Relaxed structures from a DFT study of Cr at the coincidence interface of Rh(111) with Al-terminated α-Al2O3(0001)

They can include metastable forms and reference structures, such as a clean host or a free molecule. Learned potentials proposed many of the starting structures, and made any amorphous part.

A periodic cell (CrRh107, net moment 0.4 μB), relaxed in r2SCAN:
108
Lattice="11.4019 0 0 0 11.4019 0 0 0 11.4019" pbc="T T T"
Rh 3.805 0 0
Cr 7.6 0 0
Rh 11.396 -0.001 0
Rh 1.9 1.9 0
Rh 5.714 1.887 -0.001
Rh 9.488 1.886 0
Rh 0.008 3.809 0
Rh 3.792 3.809 0
Rh 7.601 3.795 0
Rh 1.9 5.701 0
Rh 5.701 5.7 0
Rh 9.5 5.701 0
Rh 0.008 7.592 0
Rh 3.792 7.592 0
Rh 7.601 7.606 0
Rh 1.9 9.501 0
Rh 5.714 9.515 0
Rh 9.487 9.515 0.001
Rh 1.9 0 1.9
Rh 5.714 -0.001 1.887
Rh 9.488 0 1.887
Rh 3.804 1.899 1.899
Rh 7.601 1.886 1.887
Rh 11.398 1.899 1.899
Rh 1.9 3.799 1.903
Rh 5.702 3.797 1.899
Rh 9.5 3.797 1.899
Rh 3.801 5.7 1.903
Rh 7.601 5.701 1.9
Rh 11.4 5.701 1.903
Rh 1.9 7.602 1.903
Rh 5.702 7.604 1.899
Rh 9.5 7.604 1.899
Rh 3.803 9.502 1.899
Rh 7.601 9.514 1.887
Rh 11.398 9.503 1.899
Rh 0.008 0 3.809
Rh 3.792 0 3.809
Rh 7.601 -0.001 3.796
Rh 1.9 1.902 3.8
Rh 5.702 1.899 3.797
Rh 9.5 1.899 3.797
Rh 3.802 3.799 3.799
Rh 7.601 3.809 3.809
Rh 11.399 3.798 3.799
Rh 1.9 5.701 3.802
Rh 5.698 5.701 3.8
Rh 9.503 5.7 3.8
Rh 3.802 7.603 3.799
Rh 7.601 7.592 3.809
Rh 11.399 7.603 3.799
Rh 1.9 9.499 3.8
Rh 5.702 9.502 3.797
Rh 9.5 9.503 3.797
Rh 1.9 0 5.701
Rh 5.701 0 5.701
Rh 9.501 0 5.701
Rh 3.801 1.902 5.701
Rh 7.601 1.9 5.701
Rh 11.4 1.902 5.701
Rh 1.9 3.801 5.701
Rh 5.698 3.799 5.701
Rh 9.503 3.799 5.701
Rh 0 5.7 5.701
Rh 3.799 5.701 5.701
Rh 7.601 5.701 5.701
Rh 1.9 7.6 5.701
Rh 5.698 7.602 5.701
Rh 9.503 7.602 5.701
Rh 3.801 9.499 5.701
Rh 7.6 9.501 5.701
Rh 11.4 9.499 5.701
Rh 0.008 0 7.593
Rh 3.792 -0.001 7.593
Rh 7.601 0 7.606
Rh 1.9 1.902 7.602
Rh 5.702 1.898 7.605
Rh 9.499 1.899 7.605
Rh 3.802 3.799 7.603
Rh 7.6 3.809 7.593
Rh 11.399 3.799 7.603
Rh 1.9 5.701 7.6
Rh 5.698 5.701 7.602
Rh 9.503 5.7 7.603
Rh 3.802 7.603 7.603
Rh 7.601 7.592 7.593
Rh 11.399 7.603 7.603
Rh 1.9 9.499 7.602
Rh 5.702 9.503 7.605
Rh 9.5 9.502 7.605
Rh 1.9 0 9.502
Rh 5.713 0 9.515
Rh 9.487 0 9.515
Rh 3.803 1.898 9.503
Rh 7.6 1.887 9.515
Rh 11.398 1.899 9.503
Rh 1.9 3.799 9.499
Rh 5.701 3.797 9.503
Rh 9.5 3.797 9.503
Rh 3.801 5.7 9.499
Rh 7.6 5.7 9.502
Rh 11.4 5.701 9.499
Rh 1.9 7.602 9.499
Rh 5.702 7.605 9.503
Rh 9.5 7.604 9.503
Rh 3.803 9.502 9.503
Rh 7.601 9.515 9.515
Rh 11.398 9.502 9.503

A periodic cell (CrRh108), relaxed in r2SCAN:
109
Lattice="11.4019 0 0 0 11.4019 0 0 0 11.4019" pbc="T T T"
Rh 10.954 1.908 1.824
Rh 1.95 11.124 1.848
Rh 3.962 1.903 1.874
Rh 7.604 1.901 1.89
Rh 5.715 3.82 1.895
Rh 9.439 3.893 1.891
Rh 1.944 4.056 1.852
Rh 3.857 5.738 1.894
Rh 7.585 5.718 1.897
Rh 11.38 5.726 1.89
Rh 1.907 7.602 1.891
Rh 5.713 7.6 1.897
Rh 9.5 7.602 1.895
Rh 3.864 9.459 1.893
Rh 7.586 9.487 1.897
Rh 11.377 9.475 1.89
Rh 9.441 11.317 1.891
Rh 5.714 11.386 1.893
Cr 1.62 1.875 2.181
Rh 0.019 0.017 3.779
Rh 3.803 0.004 3.804
Rh 5.715 1.901 3.808
Rh 0.017 3.787 3.781
Rh 3.803 3.8 3.806
Rh 7.595 3.812 3.803
Rh 1.908 5.724 3.82
Rh 5.711 5.709 3.808
Rh 9.501 5.709 3.804
Rh 3.814 7.601 3.805
Rh 7.609 7.602 3.798
Rh 11.4 7.601 3.8
Rh 1.909 9.475 3.823
Rh 5.712 9.494 3.807
Rh 9.502 9.497 3.803
Rh 7.595 11.393 3.803
Rh 9.453 1.902 3.858
Rh 1.972 1.908 4.248
Rh 7.593 1.901 5.706
Rh 11.342 1.903 5.749
Rh 5.717 3.816 5.707
Rh 9.5 3.808 5.7
Rh 3.813 5.714 5.705
Rh 7.608 5.704 5.698
Rh 11.395 5.709 5.699
Rh 1.903 7.601 5.7
Rh 5.707 7.602 5.7
Rh 9.506 7.603 5.693
Rh 3.813 9.49 5.705
Rh 7.609 9.501 5.697
Rh 11.396 9.497 5.698
Rh 5.717 11.389 5.707
Rh 9.5 11.397 5.699
Rh 3.924 1.9 5.775
Rh 1.906 3.893 5.762
Rh 1.907 11.316 5.758
Rh 1.907 1.902 7.596
Rh 5.721 1.901 7.621
Rh 9.494 1.9 7.607
Rh 3.814 3.814 7.607
Rh 7.605 3.805 7.595
Rh 11.396 3.812 7.605
Rh 1.901 5.718 7.615
Rh 5.709 5.71 7.595
Rh 9.502 5.705 7.592
Rh 0 7.603 7.591
Rh 3.803 7.601 7.598
Rh 7.611 7.603 7.588
Rh 1.901 9.487 7.614
Rh 5.71 9.494 7.595
Rh 9.502 9.501 7.591
Rh 3.814 11.39 7.607
Rh 7.605 11.399 7.594
Rh 11.397 11.393 7.605
Rh 3.833 1.9 9.481
Rh 7.58 1.901 9.478
Rh 11.392 1.902 9.485
Rh 1.904 3.82 9.485
Rh 5.712 3.814 9.488
Rh 9.492 3.815 9.482
Rh 3.813 5.712 9.488
Rh 7.605 5.711 9.49
Rh 11.392 5.71 9.488
Rh 1.901 7.6 9.487
Rh 5.711 7.602 9.489
Rh 9.498 7.603 9.493
Rh 3.814 9.491 9.486
Rh 7.606 9.494 9.491
Rh 11.392 9.494 9.487
Rh 1.903 11.386 9.486
Rh 5.711 11.389 9.488
Rh 9.494 11.388 9.483
Rh 1.922 1.904 11.239
Rh 9.425 1.901 11.277
Rh 1.904 5.739 11.342
Rh 1.905 9.46 11.335
Rh 11.395 0.001 11.397
Rh 5.718 1.902 11.365
Rh 3.818 3.819 11.381
Rh 7.592 3.814 11.386
Rh 11.392 3.801 11.395
Rh 5.712 5.712 11.387
Rh 9.494 5.714 11.386
Rh 3.814 7.601 11.386
Rh 7.601 7.602 11.398
Rh 11.394 7.601 11.385
Rh 5.712 9.491 11.386
Rh 9.495 9.491 11.387
Rh 3.818 11.385 11.381
Rh 7.593 11.39 11.385

A periodic cell (Al32CrO48Rh83, net moment 3.2 μB), relaxed in r2SCAN with the first 28 atoms held:
164
Lattice="8.0621 4.6547 0 -8.0621 4.6547 0 0 0 24.9" pbc="T T T"
O 1.308 0.843 20.363
O 2.65 3.04 20.363
O 0.077 3.103 20.363
O -2.723 3.17 20.363
O 5.339 3.17 20.363
O -3.954 5.43 20.363
O -1.381 5.367 20.363
O 4.108 5.43 20.363
O 6.681 5.367 20.363
O 1.308 5.498 20.363
O 2.65 7.694 20.363
O 0.077 7.758 20.363
Al -1.342 2.329 20.955
Al -5.374 4.656 20.955
Al 2.689 4.656 20.955
Al -1.342 6.983 20.955
Rh 0.012 1.549 23.277
Rh 2.687 1.564 23.277
Rh -4.019 3.876 23.277
Rh -1.344 3.892 23.277
Rh 1.336 3.872 23.277
Rh 4.043 3.876 23.277
Rh 6.718 3.892 23.277
Rh -2.695 6.2 23.277
Rh 0.012 6.203 23.277
Rh 2.687 6.219 23.277
Rh 5.367 6.2 23.277
Rh 1.336 8.527 23.277
Rh -1.343 0.788 0.544
Rh -5.374 3.116 0.54
Rh -2.677 3.096 0.54
Rh -0.011 3.098 0.543
Rh 2.687 3.115 0.543
Rh -6.708 5.424 0.543
Rh -4.042 5.426 0.543
Rh -1.343 5.443 0.541
Rh 1.353 5.424 0.544
Rh 4.019 5.425 0.54
Rh -2.677 7.751 0.541
Rh -0.011 7.753 0.54
Rh 0 0.001 2.712
Rh -4.031 2.328 2.712
Rh -1.343 2.327 2.73
Rh 1.344 2.328 2.716
Rh 4.03 2.327 2.712
Rh -5.374 4.656 2.73
Rh -2.686 4.654 2.712
Rh 0.001 4.655 2.712
Rh 2.687 4.655 2.73
Rh 5.373 4.654 2.712
Rh -1.343 6.983 2.731
Rh 1.343 6.985 2.712
Rh -2.685 1.555 4.923
Rh 0.002 1.553 4.929
Rh 2.684 1.553 4.929
Rh -4.035 3.88 4.923
Rh -1.35 3.882 4.913
Rh 1.344 3.877 4.929
Rh 4.036 3.882 4.913
Rh 6.721 3.88 4.923
Rh -2.69 6.209 4.924
Rh -0.001 6.203 4.923
Rh 2.687 6.203 4.923
Rh 1.343 8.528 4.913
Rh -1.342 0.778 7.127
Rh 1.343 0.788 7.14
Rh -5.374 3.106 7.126
Rh -2.685 3.102 7.126
Rh 0.01 3.098 7.14
Rh 2.677 3.097 7.14
Rh 5.373 3.102 7.127
Rh -4.034 5.432 7.127
Rh -1.341 5.43 7.127
Rh 1.344 5.429 7.127
Rh 4.028 5.43 7.126
Rh -0.001 7.761 7.127
Rh 0.009 0.018 9.319
Rh -4.031 2.328 9.321
Rh -1.322 2.329 9.298
Cr 1.343 2.327 9.326
Rh 4.011 2.326 9.318
Rh 0.01 4.638 9.318
Rh 2.675 4.636 9.298
Rh -5.387 4.674 9.298
Rh -2.688 4.654 9.288
Rh 5.373 4.654 9.288
Rh -1.344 6.982 9.3
Rh 1.344 6.982 9.288
Rh 2.614 1.512 11.452
Rh 0.001 1.632 11.452
Rh -6.648 3.839 11.48
Rh -1.416 3.835 11.48
Rh 1.411 3.835 11.451
Rh 6.639 3.836 11.481
Rh -4.028 3.961 11.479
Rh 4.027 3.96 11.481
Rh -2.614 6.16 11.481
Rh 2.611 6.168 11.479
Rh 5.443 6.16 11.479
Rh 0 6.293 11.481
Al 0.002 0.004 13.42
Al -4.031 2.328 13.421
Al 4.027 2.327 13.42
Al 0.003 4.652 13.42
O 2.569 1.526 13.819
O 0.037 1.668 13.819
O 1.426 3.79 13.82
O -1.461 3.85 13.813
O 6.603 3.851 13.811
O -3.998 3.997 13.811
O 4.065 3.996 13.813
O -2.604 6.12 13.811
O 5.461 6.12 13.812
O 2.569 6.176 13.811
O 0.034 6.322 13.811
O 1.428 8.447 13.813
Al -1.341 2.327 14.791
Al -5.375 4.657 14.791
Al 2.686 4.654 14.791
Al -1.343 6.982 14.789
Al -2.687 4.655 15.049
Al 5.375 4.656 15.049
Al 1.344 6.982 15.049
Al 1.344 2.328 15.051
O -1.338 0.873 15.978
O -2.606 3.05 15.976
O -0.088 3.06 15.981
O -5.368 3.201 15.976
O 2.694 3.202 15.981
O -6.636 5.377 15.981
O -4.117 5.387 15.978
O 1.425 5.378 15.978
O 3.944 5.388 15.976
O -1.337 5.529 15.976
O -2.605 7.705 15.976
O -0.087 7.715 15.976
Al 0.001 0.001 16.915
Al -4.03 2.328 16.915
Al 4.032 2.328 16.915
Al 0.001 4.656 16.915
Al -1.342 2.328 17.394
Al -5.374 4.656 17.394
Al 2.688 4.655 17.394
Al -1.343 6.983 17.394
O 0.02 1.445 18.186
O 2.772 1.623 18.186
O -4.011 3.773 18.185
O 4.052 3.773 18.186
O 1.242 3.917 18.186
O 6.802 3.95 18.185
O -1.26 3.95 18.186
O 0.02 6.1 18.185
O -2.789 6.244 18.185
O 5.273 6.244 18.185
O 2.771 6.277 18.185
O 1.242 8.571 18.186
Al 1.345 2.329 19.243
Al -2.686 4.655 19.242
Al 5.376 4.656 19.242
Al 1.345 6.983 19.242
Al 0.001 0.001 19.494
Al -4.03 2.328 19.494
Al 4.032 2.328 19.494
Al 0.001 4.656 19.494

A periodic cell (Al32CrO48Rh83, net moment 3.4 μB), relaxed in r2SCAN with the first 28 atoms held:
164
Lattice="8.0621 4.6547 0 -8.0621 4.6547 0 0 0 24.9" pbc="T T T"
O 1.308 0.843 20.363
O 2.65 3.04 20.363
O 0.077 3.103 20.363
O -2.723 3.17 20.363
O 5.339 3.17 20.363
O -3.954 5.43 20.363
O -1.381 5.367 20.363
O 4.108 5.43 20.363
O 6.681 5.367 20.363
O 1.308 5.498 20.363
O 2.65 7.694 20.363
O 0.077 7.758 20.363
Al -1.342 2.329 20.955
Al -5.374 4.656 20.955
Al 2.689 4.656 20.955
Al -1.342 6.983 20.955
Rh 0.012 1.549 23.277
Rh 2.687 1.564 23.277
Rh -4.019 3.876 23.277
Rh -1.344 3.892 23.277
Rh 1.336 3.872 23.277
Rh 4.043 3.876 23.277
Rh 6.718 3.892 23.277
Rh -2.695 6.2 23.277
Rh 0.012 6.203 23.277
Rh 2.687 6.219 23.277
Rh 5.367 6.2 23.277
Rh 1.336 8.527 23.277
Rh -1.343 0.789 0.543
Rh -5.374 3.116 0.541
Rh -2.677 3.095 0.543
Rh -0.012 3.098 0.542
Rh 2.688 3.116 0.54
Rh -6.708 5.422 0.544
Rh -4.043 5.426 0.54
Rh -1.343 5.444 0.544
Rh 1.354 5.423 0.541
Rh 4.019 5.425 0.544
Rh -2.677 7.75 0.54
Rh -0.012 7.753 0.54
Rh 0 0.001 2.712
Rh -4.03 2.327 2.712
Rh -1.343 2.328 2.737
Rh 1.343 2.327 2.709
Rh 4.031 2.328 2.712
Rh -5.373 4.654 2.734
Rh -2.687 4.655 2.709
Rh -0.001 4.655 2.712
Rh 2.686 4.654 2.734
Rh 5.374 4.655 2.709
Rh -1.344 6.984 2.734
Rh 1.344 6.982 2.709
Rh -2.686 1.553 4.929
Rh -0.002 1.553 4.928
Rh 2.684 1.554 4.923
Rh -4.036 3.882 4.914
Rh -1.345 3.877 4.928
Rh 1.348 3.882 4.915
Rh 4.035 3.88 4.923
Rh -2.688 6.203 4.924
Rh 0.001 6.203 4.923
Rh 2.689 6.209 4.923
Rh -1.344 8.528 4.914
Rh 1.34 8.535 4.923
Rh -1.342 0.789 7.138
Rh 1.343 0.776 7.127
Rh -5.372 3.103 7.127
Rh -2.677 3.096 7.138
Rh -0.012 3.098 7.138
Rh 2.686 3.103 7.127
Rh 5.375 3.104 7.127
Rh -4.031 5.43 7.127
Rh -1.343 5.43 7.126
Rh 1.342 5.428 7.127
Rh 4.031 5.431 7.126
Rh -0.002 7.76 7.127
Rh -0.01 0.018 9.318
Rh -4.011 2.327 9.318
Cr -1.345 2.328 9.338
Rh 1.321 2.326 9.285
Rh 4.031 2.327 9.322
Rh -2.677 4.635 9.285
Rh -0.012 4.638 9.318
Rh -5.375 4.655 9.301
Rh 2.686 4.654 9.301
Rh 5.386 4.673 9.285
Rh -1.345 6.983 9.301
Rh 1.343 6.982 9.287
Rh -0.001 1.631 11.449
Rh -1.415 3.839 11.449
Rh 5.441 6.166 11.449
Rh 1.409 3.832 11.481
Rh 6.643 3.842 11.481
Rh -4.027 3.959 11.481
Rh 4.028 3.962 11.479
Rh -5.449 6.162 11.479
Rh -2.616 6.164 11.479
Rh 2.609 6.163 11.482
Rh -0.001 6.293 11.482
Rh 1.417 8.488 11.481
Al 0 0.006 13.42
Al -4.026 2.326 13.421
Al 4.031 2.328 13.42
Al -0.004 4.652 13.421
O 2.569 1.522 13.81
O 0.031 1.669 13.822
O -1.46 3.848 13.822
O 1.427 3.792 13.812
O 6.602 3.85 13.812
O -3.997 3.995 13.812
O 4.065 3.997 13.811
O -2.602 6.119 13.811
O 5.461 6.121 13.822
O 2.572 6.178 13.811
O 0.033 6.321 13.811
O 1.427 8.448 13.811
Al -1.343 2.328 14.796
Al -5.374 4.655 14.79
Al 2.687 4.655 14.79
Al -1.343 6.983 14.79
Al 1.341 2.327 15.05
Al -2.685 4.653 15.05
Al 5.376 4.658 15.05
Al 1.344 6.983 15.048
O -1.338 0.873 15.982
O -2.605 3.051 15.982
O -0.086 3.06 15.982
O -5.368 3.2 15.975
O 2.693 3.201 15.976
O -6.635 5.376 15.978
O -4.117 5.388 15.976
O 1.425 5.377 15.975
O 3.943 5.387 15.978
O -1.337 5.53 15.978
O -2.606 7.705 15.976
O -0.086 7.716 15.975
Al 0.001 0.001 16.915
Al -4.03 2.328 16.915
Al 4.032 2.328 16.914
Al 0.001 4.656 16.915
Al -1.343 2.328 17.396
Al -5.374 4.656 17.394
Al 2.689 4.656 17.394
Al -1.343 6.982 17.394
O 0.021 1.445 18.187
O 2.771 1.623 18.185
O -4.011 3.773 18.186
O 4.052 3.773 18.185
O 1.243 3.917 18.186
O 6.802 3.949 18.186
O -1.26 3.95 18.187
O 0.021 6.101 18.185
O -2.789 6.244 18.185
O 5.273 6.244 18.187
O 2.771 6.277 18.185
O 1.243 8.571 18.185
Al 1.345 2.329 19.242
Al -2.686 4.655 19.242
Al 5.376 4.655 19.242
Al 1.345 6.983 19.242
Al 0.001 0.001 19.494
Al -4.03 2.328 19.494
Al 4.032 2.328 19.494
Al 0.001 4.656 19.494

A periodic cell (Al32CrO48Rh83, net moment 3.3 μB), relaxed in r2SCAN with the first 28 atoms held:
164
Lattice="8.0621 4.6547 0 -8.0621 4.6547 0 0 0 24.9" pbc="T T T"
O 1.308 0.843 20.363
O 2.65 3.04 20.363
O 0.077 3.103 20.363
O -2.723 3.17 20.363
O 5.339 3.17 20.363
O -3.954 5.43 20.363
O -1.381 5.367 20.363
O 4.108 5.43 20.363
O 6.681 5.367 20.363
O 1.308 5.498 20.363
O 2.65 7.694 20.363
O 0.077 7.758 20.363
Al -1.342 2.329 20.955
Al -5.374 4.656 20.955
Al 2.689 4.656 20.955
Al -1.342 6.983 20.955
Rh 0.012 1.549 23.277
Rh 2.687 1.564 23.277
Rh -4.019 3.876 23.277
Rh -1.344 3.892 23.277
Rh 1.336 3.872 23.277
Rh 4.043 3.876 23.277
Rh 6.718 3.892 23.277
Rh -2.695 6.2 23.277
Rh 0.012 6.203 23.277
Rh 2.687 6.219 23.277
Rh 5.367 6.2 23.277
Rh 1.336 8.527 23.277
Rh -1.342 0.788 0.543
Rh -5.373 3.115 0.544
Rh -2.678 3.095 0.54
Rh -0.012 3.1 0.543
Rh 2.689 3.116 0.541
Rh -6.71 5.422 0.543
Rh -4.043 5.426 0.54
Rh -1.342 5.444 0.541
Rh 1.353 5.423 0.541
Rh 4.019 5.426 0.54
Rh -2.678 7.75 0.544
Rh -0.012 7.754 0.542
Rh 0 0.001 2.718
Rh -4.029 2.327 2.715
Rh -1.343 2.328 2.729
Rh 1.343 2.328 2.708
Rh 4.029 2.327 2.715
Rh -5.374 4.655 2.729
Rh -2.688 4.655 2.709
Rh 0 4.657 2.715
Rh 2.688 4.655 2.732
Rh 5.375 4.655 2.708
Rh -1.344 6.983 2.73
Rh 1.344 6.983 2.708
Rh 0.001 1.55 4.926
Rh -2.693 1.555 4.914
Rh 2.692 1.555 4.913
Rh -6.72 3.88 4.927
Rh -4.033 3.882 4.923
Rh -1.345 3.876 4.923
Rh 1.345 3.876 4.924
Rh 4.034 3.882 4.923
Rh 6.719 3.88 4.926
Rh -2.684 6.208 4.924
Rh 0 6.2 4.913
Rh 2.683 6.207 4.923
Rh -1.332 0.771 7.135
Rh 1.334 0.77 7.135
Rh -5.376 3.106 7.126
Rh -2.685 3.101 7.128
Rh -0.001 3.102 7.125
Rh 2.686 3.102 7.128
Rh 5.378 3.104 7.126
Rh -4.035 5.431 7.127
Rh -1.342 5.434 7.127
Rh 1.344 5.433 7.128
Rh 4.032 5.431 7.127
Rh -0.001 7.771 7.135
Rh -4.031 2.327 9.32
Rh -1.334 2.31 9.298
Rh 1.332 2.31 9.285
Rh 4.03 2.328 9.32
Rh -5.396 4.655 9.298
Rh -2.688 4.654 9.287
Rh 0 4.655 9.32
Rh 2.687 4.655 9.301
Rh 5.395 4.654 9.285
Rh -1.333 7.001 9.298
Rh 1.333 7 9.285
Cr 0 0 9.357
Rh 2.61 1.509 11.481
Rh 0 1.633 11.465
Rh -1.42 3.839 11.477
Rh 1.415 3.836 11.478
Rh 6.645 3.839 11.465
Rh -4.029 3.962 11.477
Rh 4.03 3.963 11.478
Rh -2.618 6.162 11.476
Rh 2.612 6.164 11.478
Rh 5.447 6.162 11.481
Rh 0 6.292 11.481
Rh 1.412 8.491 11.465
Al 0.001 0.001 13.421
Al -4.032 2.329 13.419
Al 4.032 2.328 13.419
Al 0 4.654 13.419
O 2.571 1.523 13.813
O 0.034 1.666 13.82
O -1.461 3.849 13.813
O 1.428 3.791 13.814
O 6.604 3.853 13.819
O -3.998 3.997 13.813
O 4.066 3.996 13.813
O -2.602 6.12 13.814
O 5.459 6.12 13.813
O 2.57 6.178 13.813
O 0.033 6.323 13.813
O 1.425 8.448 13.82
Al -1.343 2.327 14.792
Al -5.375 4.655 14.792
Al 2.688 4.655 14.79
Al -1.343 6.984 14.792
Al -2.687 4.655 15.049
Al 1.343 2.327 15.05
Al 5.376 4.655 15.05
Al 1.344 6.984 15.05
O -1.338 0.875 15.981
O -2.606 3.05 15.977
O -0.087 3.061 15.979
O -5.368 3.201 15.979
O 2.694 3.201 15.977
O -6.635 5.378 15.981
O -4.117 5.388 15.977
O 1.426 5.378 15.977
O 3.944 5.388 15.977
O -1.337 5.528 15.977
O -2.605 7.705 15.978
O -0.087 7.714 15.98
Al 0.001 0.001 16.916
Al -4.03 2.328 16.915
Al 4.032 2.328 16.915
Al 0.001 4.656 16.915
Al -1.343 2.328 17.394
Al -5.374 4.656 17.394
Al 2.688 4.656 17.394
Al -1.343 6.983 17.394
O 0.02 1.446 18.186
O 2.772 1.623 18.186
O -4.011 3.773 18.186
O 4.051 3.773 18.186
O -1.26 3.95 18.186
O 1.242 3.917 18.186
O 6.802 3.95 18.186
O 0.02 6.1 18.186
O -2.789 6.244 18.186
O 5.273 6.244 18.186
O 2.771 6.277 18.186
O 1.242 8.571 18.186
Al 1.345 2.329 19.243
Al -2.686 4.656 19.243
Al 5.376 4.656 19.243
Al 1.345 6.983 19.243
Al 0.001 0.001 19.494
Al -4.03 2.328 19.494
Al 4.032 2.328 19.494
Al 0.001 4.656 19.494

A periodic cell (Al32CrO48Rh83, net moment 2.4 μB), relaxed in r2SCAN with the first 28 atoms held:
164
Lattice="8.0621 4.6547 0 -8.0621 4.6547 0 0 0 24.9" pbc="T T T"
O 1.308 0.843 20.363
O 2.65 3.04 20.363
O 0.077 3.103 20.363
O -2.723 3.17 20.363
O 5.339 3.17 20.363
O -3.954 5.43 20.363
O -1.381 5.367 20.363
O 4.108 5.43 20.363
O 6.681 5.367 20.363
O 1.308 5.498 20.363
O 2.65 7.694 20.363
O 0.077 7.758 20.363
Al -1.342 2.329 20.955
Al -5.374 4.656 20.955
Al 2.689 4.656 20.955
Al -1.342 6.983 20.955
Rh 0.012 1.549 23.277
Rh 2.687 1.564 23.277
Rh -4.019 3.876 23.277
Rh -1.344 3.892 23.277
Rh 1.336 3.872 23.277
Rh 4.043 3.876 23.277
Rh 6.718 3.892 23.277
Rh -2.695 6.2 23.277
Rh 0.012 6.203 23.277
Rh 2.687 6.219 23.277
Rh 5.367 6.2 23.277
Rh 1.336 8.527 23.277
Rh -1.339 0.787 0.542
Rh -5.369 3.114 0.543
Rh -2.674 3.094 0.542
Rh -0.008 3.096 0.542
Rh 2.692 3.115 0.543
Rh -6.705 5.421 0.543
Rh -4.038 5.424 0.543
Rh -1.339 5.441 0.544
Rh 1.358 5.421 0.543
Rh 4.023 5.424 0.542
Rh -2.674 7.75 0.543
Rh -0.007 7.752 0.543
Rh -4.023 2.324 2.716
Rh -1.337 2.325 2.733
Rh 1.35 2.324 2.712
Rh -8.054 4.651 2.718
Rh -5.367 4.652 2.733
Rh -2.681 4.655 2.715
Rh 0.007 4.652 2.714
Rh 2.692 4.651 2.736
Rh 5.381 4.653 2.713
Rh -4.024 6.98 2.714
Rh -1.336 6.98 2.733
Rh 1.351 6.979 2.712
Rh -2.677 1.547 4.93
Rh 0.01 1.546 4.922
Rh -6.707 3.874 4.927
Rh -4.02 3.874 4.923
Rh -1.335 3.874 4.923
Rh 1.353 3.874 4.927
Rh 4.042 3.876 4.923
Rh -5.365 6.202 4.924
Rh -2.677 6.203 4.927
Rh 0.01 6.201 4.924
Rh 2.697 6.202 4.923
Rh -1.333 8.53 4.923
Rh -1.332 0.772 7.129
Rh -5.366 3.101 7.115
Rh -2.674 3.095 7.132
Rh 0.018 3.101 7.112
Rh 2.706 3.1 7.129
Rh -6.707 5.428 7.129
Rh -4.021 5.423 7.129
Rh -1.329 5.421 7.129
Rh 1.359 5.427 7.129
Rh 4.045 5.426 7.132
Rh -2.674 7.743 7.112
Rh 0.007 7.753 7.129
Rh -4.007 2.316 9.344
Rh -1.346 2.31 9.326
Rh 1.354 2.324 9.291
Rh -5.362 4.646 9.301
Rh -2.673 4.644 9.293
Rh 0.015 4.642 9.325
Rh -8.05 4.65 9.32
Rh 2.704 4.651 9.305
Rh 5.391 4.667 9.311
Rh -4.011 6.977 9.325
Rh -1.335 6.977 9.305
Rh 1.36 6.978 9.287
Rh 0.01 1.625 11.479
Rh -6.631 3.828 11.479
Rh -1.419 3.813 11.486
Rh 1.434 3.826 11.48
Rh -4.005 3.921 11.492
Rh 4.054 3.978 11.483
Rh -5.422 6.152 11.487
Rh -2.598 6.153 11.48
Rh 2.664 6.166 11.491
Rh 0.027 6.276 11.485
Rh -1.404 8.492 11.478
Cr 5.51 6.125 11.584
Al 4.033 2.329 13.407
Al -8.051 4.648 13.406
Al 0.007 4.66 13.408
Al -4.084 2.362 13.494
O 5.456 6.144 13.69
O 2.571 1.534 13.827
O 0.032 1.663 13.811
O 1.423 3.79 13.827
O -1.459 3.859 13.807
O 6.604 3.86 13.819
O -3.999 4.027 13.83
O 4.065 4 13.814
O -2.603 6.128 13.823
O 2.545 6.167 13.831
O 0.031 6.324 13.826
O 1.433 8.446 13.832
Al -1.349 2.33 14.768
Al 2.682 4.648 14.799
Al -5.382 4.671 14.806
Al -1.345 6.986 14.794
Al 5.372 4.645 15.041
Al 1.338 2.332 15.052
Al -2.688 4.668 15.053
Al 1.334 6.982 15.064
O -2.619 3.042 15.948
O -1.35 0.878 15.952
O -0.099 3.059 15.976
O -5.369 3.202 15.98
O 2.691 3.206 15.987
O -6.643 5.384 15.985
O -4.121 5.39 15.992
O 1.426 5.377 15.993
O 3.953 5.401 15.954
O -1.34 5.531 15.984
O -2.609 7.707 15.98
O -0.092 7.717 15.986
Al -0.006 0.005 16.914
Al -4.032 2.329 16.918
Al 4.03 2.332 16.92
Al -0.004 4.655 16.918
Al -1.344 2.331 17.386
Al -5.375 4.659 17.403
Al 2.679 4.653 17.401
Al -1.344 6.984 17.399
O 0.015 1.446 18.18
O 2.769 1.626 18.191
O -4.01 3.772 18.185
O 4.049 3.778 18.184
O -1.266 3.95 18.181
O 1.236 3.914 18.189
O 6.799 3.954 18.183
O 0.019 6.1 18.189
O -2.79 6.247 18.189
O 5.273 6.245 18.178
O 2.772 6.277 18.184
O 1.24 8.572 18.186
Al 1.343 2.328 19.246
Al -2.687 4.656 19.246
Al 5.375 4.657 19.244
Al 1.344 6.984 19.246
Al 0.001 0.001 19.495
Al -4.03 2.329 19.496
Al 4.032 2.329 19.498
Al 0.001 4.656 19.497
